Computed values

[r2SCAN] Zr3Pd2CuZn3 (space group P-62m): unscreened plasma energy of free electrons = 3.29 eV, least unscreened plasma energy over polarisations = 2.22 eV, lowest plasmon = 13.81 eV, plasmonic quality −ε1/ε2 at 633 nm = 0.16, sunlight absorbed by an opaque piece = 40 %, daylight through a 10 nm film = 21 %
[r2SCAN] Sr₂Zn₃In (space group Cm): unscreened plasma energy of free electrons = 3.48 eV, least unscreened plasma energy over polarisations = 2.67 eV, lowest plasmon = 10.91 eV, plasmonic quality −ε1/ε2 at 633 nm = 0.48, sunlight absorbed by an opaque piece = 38 %, daylight through a 10 nm film = 28 %